Calculated properties

Within r²SCAN+rVV10, a cluster of 4 Mg atoms on the bare TiC(100) surface (energetically preferred 3D or upright adsorption geometry) is found to have a closest Mg···Mg contact within the cluster of 2.90 Å, a nearest-neighbour distance to surface C of 2.16 Å, a net spin magnetization of the cluster by Hirshfeld partitioning of 0.0 μB and an adhesion energy from a single-point free-cluster reference at the supported geometry (positive if bound) of 3.98 eV.
Within r2SCAN meta-GGA, grain-boundary diffusion of Sb along the (11-22)[1-100] symmetric tilt boundary of hcp Ru (remark: this method missed its lab check) is found to have a ΔE for moving the solute from its most stable bulk Ru site to the segregation site (negative = downhill) of -0.53 eV.
(01-12) cleavage through a layer of substitutional Si on Al sites in aluminium oxide (R-3c, #167) (corundum-type structure, 2.05 Si per nm² or 1 per 2 primitive cells of the plane, neutral cell, cut between atomic planes 1.35 Å apart, with O outermost on both sides) was studied in r2SCAN meta-GGA (remark: on a k-mesh that may miss the band edges), where its calculated Eg (rigid opening δ = 2.2 Å) equals 1.59 eV.
Within r²SCAN with semicore states, an In atom (bonded to 6 O at 2.02 to 2.60 Å) in non-crystalline In–Ga–Zn oxide with [In]:[Ga]:[Zn] = 3:2:1 (undefected host, quenched structure no. 8) (remark: such values missed their lab check, which had only other elements; a learned potential made the glass) is found to have a ¹¹⁵In nuclear quadrupole coupling constant (C_Q) of 335 MHz.
Within r²SCAN-D4/SMD//B3LYP-D4, silicon–chlorine bond cleavage by HF in aqueous media on a halogen-etched silicon surface modeled as a Si(SiH3)3–Cl cluster (associative path, 1 extra explicit water, 1 M etchant) (remark: this method missed its lab check; the change with temperature is unreliable) is found to have a log10 k (Eyring, per bond, k in s⁻¹, 80 °C, 1 M etchant) of 5.0.
Within DD-r²SCAN, an oxygen–oxygen defect pair (O_N–O_i) in beta-trisilicon tetranitride (N site type: 3 × Si at mean 1.73 Å, spin polarization 1 μB at q = 0 and 0 μB at q = -1) is found to have a configuration-coordinate difference ΔQ between the q = 0 and q = -1 equilibrium geometries of 3.27 amu^½ Å and a maximum displacement of any atom between the q = 0 and q = -1 geometries of 0.41 Å.
Within RPBE, the (112)[1-10] symmetric tilt grain boundary in C11b WSi2 (loaded normal to the GB at 0 K, lateral dimensions fixed, 42-site bicrystal, minimum width 4.5 Å, GB spacing 14 Å, 450 eV cutoff, strain relative to the clean bicrystal length, tension positive) is found to have a σn at ε = 0% of 0.2 GPa, a σn at ε = 3% of 10.4 GPa, a σn at ε = 6% of 17.5 GPa, a σn at ε = 9% of 21.5 GPa, a σn at ε = 10.5% of 22.7 GPa and a σn at ε = 11.25% of 23.1 GPa.
Within r²SCAN+rVV10, a gain peak (mostly the Si-H stretch of SiH3 bonded to C) in the infrared difference spectrum (after less before, reacting groups only, field normal to the surface, 20 cm-1 line width) of the step Si2H6(g) → SiH3* + SiH3* (at the two atoms of one dimer (bare Si and bare C)) on Si(001)-2×1 with adsorbed H on all spectator sites (2.4 nm² supercell) (remark: not checked against measurements; the product may have lower forms) is found to have an integrated absorption intensity A gained per cell, as for one IR line of equal height of 41 km/mol.
Within binary-encounter-Bethe (BEB) theory on G0W0 levels//ωB97X-D3(BJ), gaseous CMe (name: methylcarbon) (remark: not checked against measurements) is found to have a Maxwell-averaged electron ionisation rate coefficient ⟨σv⟩ at Te = 2 eV of 1.7e-16 m³/s, a Maxwell-averaged electron ionisation rate coefficient ⟨σv⟩ at Te = 3 eV of 1.2e-15 m³/s, a Maxwell-averaged electron ionisation rate coefficient ⟨σv⟩ at Te = 5 eV of 7.4e-15 m³/s and a Maxwell-averaged electron ionisation rate coefficient ⟨σv⟩ at Te = 10 eV of 3.7e-14 m³/s.
A platinum atom occupying an aluminum lattice site (Pt_Al) in wurtzite aluminium nitride (P63mc, #186) (q = 0, S = 3/2, approximately C_3v symmetry) was studied in PBEsol on HSE06 geometries, where its N↑ − N↓ summed over all Al atoms equals 0.21 electrons, its N↑ − N↓ summed over all N atoms equals 1.42 electrons and its N↑ − N↓ summed over all Pt atoms equals 1.37 electrons.
Within harmonic transition-state theory on r²SCAN+rVV10//rev-vdW-DF2, the reaction SiH3CH3* → CH3* + SiH3* on the Ru/Si termination of CsCl-type RuSi(110) precovered by Si at 14.4 per nm² (0.97 nm² surface supercell) (remark: the same calculation in rev-vdW-DF2 missed its lab check on clean surfaces' barriers; the surface itself rearranges; the layer rearranges into a higher form than its reference, and a lower one may exist) is found to have a 300 °C reverse rate constant per site at unit coverages, log10(k/s⁻¹) of -9.7.
Within rev-vdW-DF2, Ni(dmap) adsorbed on Ni/Si-terminated NiSi(111) precovered with 10.4 O per nm² (1.16 nm² cell, dmap: 1-dimethylamino-2-propoxide) (remark: the surface itself rearranges; the layer rearranges into a lower form than its reference; the layer has a lower arrangement that the search missed; the search may have missed a lower arrangement of the layer; may include a further rebuilding of the surface) is found to have an intramolecular Ni–N bond length of the adsorbed species of 2.06 Å and a maximum C-N bond length within the adsorbate of 1.50 Å.
tetragonal (P4mm) BaTiO3(001) sandwiched between short-circuited Pt(001) electrodes (17 cation planes, TiO2 termination, platinum (fcc) strained to fit the film, abrupt single-domain model, hafnium replacing every outermost cation at the top interface, P directed toward the top, counting planes from the interface P points away from) was studied in r²SCAN+rVV10 (remark: not checked against measurements), where its polar cation–anion off-centring along the film normal in cation layer 7 equals 0.15 Å, its polar cation–anion off-centring along the film normal in cation layer 8 equals 0.13 Å, its polar cation–anion off-centring along the film normal in cation layer 9 equals 0.15 Å, its polar cation–anion off-centring along the film normal in cation layer 10 equals 0.13 Å, its polar cation–anion off-centring along the film normal in cation layer 11 equals 0.15 Å and its polar cation–anion off-centring along the film normal in cation layer 12 equals 0.13 Å.
gaseous BH(tBu)2 (name: bis(tert-butyl)borane) was studied in ωB97X-D3(BJ), where its zero-point energy EZP equals 6.997 eV.
A Ga atom (bonded to 4 O at 1.83 to 1.85 Å) in amorphous In-Ga-O with In:Ga = 1:2 (undefected host, quenched structure no. 7) was studied in LAK on r²SCAN geometries (remark: such values missed their lab check; a learned potential made the glass; the sign means little, as η is near 1), where its C_Q(⁷¹Ga) equals -13.6 MHz.
Within ωB97X-D3(BJ), the gas-phase protolysis MoHCp(CO)3 + HI → MoCpI(CO)3 + H2 is found to have a change in entropy from reactants to products at 298 K and 1 bar of -33.1 J/(mol K) and a ΣZPE(products) − ΣZPE(reactants) of -4.3 kJ mol⁻¹.